According to GGA-PBEsol, NaLiSb2Se4 in Cm has an average distance from the Sb site to its first coordination shell of 2.716 Å.